Calculated properties

PET-OMat-S (machine-learned potential) run on TiV5 in C2/m finished: heat of formation = 0.04 eV/atom